Computed values

Mn2Al3Si [No. 5] was studied in DFT (PBE), where its formation enthalpy equals -0.3 eV per atom.
LiMnGe [No. 11] was studied in r2SCAN meta-GGA, where its formation enthalpy equals -0.3 eV per atom.
Within r2SCAN+rVV10, Ba2CuF6 [No. 64] is found to have a formation enthalpy of -3.5 eV per atom.
Within DFT (PBE), rhombohedral La2NiMnO6 is found to have a formation enthalpy of -2.4 eV per atom.
Within HSE06 hybrid DFT, Ba2NF [R-3m] is found to have a formation enthalpy of -1.8 eV per atom.
Within r2SCAN+rVV10, Rb2I3Br3 [No. 31] is found to have a formation enthalpy of -1.0 eV per atom.
Within r2SCAN+rVV10, tetragonal HgO is found to have a formation enthalpy of -0.3 eV per atom. Measurements on HgO (yellow, orthorhombic, Pnma) find a formation enthalpy of -90.83 kJ/mol (298 K).
Within r2SCAN+D4, C2NS2Br3 [No. 8] is found to have a formation enthalpy of 0.2 eV per atom.